Simulation summary

## amorphous form of InGaZnO4, In atom (neighbours O at 2.10, 2.11, 2.14 and 2.14 Å; nearest metal In at 2.93 Å; 1.91 Å from the defect) at an O vacancy (charge +1; the missing O was bonded to 2 In and 1 Zn; nearest metals In at 1.9 Å, In at 1.9 Å, Zn at 2.9 Å, Zn at 3.4 Å and Ga at 3.6 Å)
LAK on r²SCAN geometries results
remark: a learned potential made the glass; this form is never the stable one in HSE06
site-projected s spin magnetisation (PAW sphere): 0.038 electrons
p spin population ρp inside the atom's PAW sphere: 0.083 electrons
d-projected spin population within the atomic PAW sphere: 0.013 electrons